Simulation summary

When NbMoN (P4/nmm) is calculated with r2SCAN, with independent particles, the film extinction coefficient at 365 nm is 3.02 and the optical constant n of the film at a wavelength of 365 nm is 3.75. We ran r2SCAN on the (102) surface of SrCu2Ga8 (I4/mmm) and found that its surface energy is 0.90 J m⁻². We ran HSE06 on CsB2AsO6 (No. 33) and found that its computed Eg^dir is 6.56 eV and its computed electronic band gap Eg with SOC included is 6.38 eV. When magnesium titanium tin nitride (Mg3TiSn2N6) (No. 26) is calculated with r2SCAN, the elastic shear modulus is 65 GPa and the elastic modulus (E) is 170 GPa. When Nb2SiTe4 (No. 2) (temperature: 300) is calculated with HSE06+D3 (remark: k-mesh untested), the largest principal value of the lattice thermal conductivity tensor at 300 K (HSE06, phonon BTE) is 18.64 W/m-K, the average lattice thermal conductivity without isotope scattering at 300 K from the Boltzmann transport equation using HSE06 is 13.44 W/m-K, the BTE-calculated a-axis lattice thermal conductivity κL at T = 300 K at the HSE06 level is 4.66 W/m-K, the HSE06-BTE κl ∥ b at 300 K is 17.13 W/m-K and the κL along c at 300 K (HSE06, phonon BTE) is 18.64 W/m-K. We ran r2SCAN+rVV10 on silver telluride (AgTe2) (No. 205) and found that its density is 7.15 g/cm^3, its formation energy ΔEcp relative to the most competing phases is 10 meV atom⁻¹, its E_coh is 2.76 eV per atom and its D(EF) is 0.59 per eV per atom. When ZrNb2WO4(AsO4)4 (No. 75) is calculated with r2SCAN+rVV10, the formation energy ΔEcp relative to the most competing phases is 39 meV atom⁻¹. When the (100) facet of bismuth rhodium telluride (BiRhTe) (No. 198) is calculated with r2SCAN+rVV10, the surface energy is 0.98 J m⁻². We ran r2SCAN on nickel titanium oxide (NiTi2O5) (No. 63) and found that its V/N is 11.2 A^3/atom. We ran TASK on BaGa2SiS6 (No. 1) and found that its computed Eg,dir^TASK − Eg,fund^TASK is 0.12 eV. We ran r2SCAN+rVV10 on CuAlOTe (P4/nmm) and found that its intermediate-to-maximum principal plasma frequency ratio is 1, its solar absorption efficiency of a flat surface is 47 %, its T_vis (daylight, 10 nm thick film) is 48 %, its quasi-static Q_LSPR (−ε1/ε2) at 1064 nm is 1.58, its optical reflectivity at a wavelength of 1064 nm is 73 % and its polarised reflectance contrast ΔR at 1064 nm is 52 points. We ran r2SCAN on the (01-18) facet of rubidium yttrium scandium sulfide (Rb2YScS4) (No. 166) and found that its ionisation energy is 4.61 eV. When CoCu (P-3m1) is calculated with r2SCAN, the bulk elastic modulus is 187 GPa. We ran HSE06 on Ca6CeO8 (Fm-3m) and found that its heat of formation is -3.03 eV per atom. When scandium molybdenum carbide (ScMoC2) (No. 166) is calculated with r2SCAN, the bulk elastic modulus is 257 GPa. We ran r2SCAN+rVV10 on cesium magnesium antimonide (Cs4MgSb2) (No. 166) and found that its V/N is 55.3 A^3/atom. When the (010) surface of La5Pb2Ge2 (Cmce) is calculated with r2SCAN, the work function is 2.62 eV. When bismuth iron indium oxide (Bi2FeInO6) (No. 146) is calculated with r2SCAN+U, the max. atomic moment is 3.96 Bohr magnetons, the magnetization is 0.00 T and the energy of the lowest non-ferromagnetic order relative to the ferromagnetic state is -14 meV per magnetic atom. When SrLa2Al2O7 (I4/mmm) (temperature: 300, grain: 20) is calculated with Boltzmann equation in PET-MAD, on a structure that the potential relaxed and DFT didn't, the MLIP-BTE fraction of phonon thermal conductivity arising from intermode tunneling at 300 K is 7.03 %, the MLIP-BTE ratio of four-phonon to total scattering for heat-conducting modes at T = 300 K is 5.0 %, the κ-weighted median phonon MFP (MLIP, BTE, 300 K) is 18.5 nm, the a-axis lattice thermal conductivity at 300 K (BTE, machine-learned potential) is 10.04 W/m-K, the BTE-calculated LTC along the b axis at 300 K using a machine-learning force field (MLFF) is 10.04 W/m-K and the MLIP-based BTE lattice thermal conductivity along c at 300 K is 6.94 W/m-K. When Cs2Sr2SbAsO6 (No. 143) is calculated with r2SCAN, the aa component of the lattice thermal conductivity tensor at 300 K (BTE with r2SCAN force constants) is 1.69 W/m-K, the lattice thermal conductivity along the b axis at 300 K (BTE, r2SCAN) is 1.69 W/m-K, the c-axis lattice thermal conductivity at 300 K from the Boltzmann transport equation with r2SCAN is 0.59 W/m-K, the MFP below which phonons contribute 50% of κ_lat at 300 K (r²SCAN, BTE) is 18.2 nm, the direction-averaged phonon thermal conductivity of the isotopically pure crystal at 300 K from the Boltzmann transport equation with r2SCAN is 1.32 W/m-K and the 4ph scattering rate Γ_4ph normalised by the total rate for heat-carrying modes at 300 K (BTE with r2SCAN force constants) is 10.9 %. When Ba10HgPtV6O24 (No. 143) is calculated with r2SCAN+U, the V/N is 18.2 A^3/atom. We ran Boltzmann transport at a constant relaxation time (r2SCAN's bands fitted to HSE06's, with spin-orbit coupling) on Cs4Au3Cl (I4/mmm) and found that its peak thermoelectric power factor (PF) for electrons at 600 K with a constant relaxation time of 10 fs is 15.7 μW/(cm K²), its (S²σ)_max for electron doping along the highest-PF axis (CRTA, τ = 10 fs, T = 600 K) is 23.1 μW/(cm K²), its p-type power factor maximised over carrier concentration at 600 K for a 10 fs scattering time is 27.8 μW/(cm K²), its maximum p-type power factor along the best axis at 600 K (τ = 10 fs) is 36.0 μW/(cm K²), its electron conductivity effective mass at n = 10²¹ cm⁻³ and 600 K is 0.76 m_e and its Seebeck coefficient at 600 K and an electron concentration of 10²¹ cm⁻³ in the constant relaxation time approximation is -58 μV K⁻¹. When Nb3V3O8 (Cm) is calculated with r2SCAN+U, the heat of formation is -2.40 eV per atom. We ran r2SCAN+rVV10 on CaCo2O4 (Pnma) and found that its computed Eg^dir is 1.30 eV.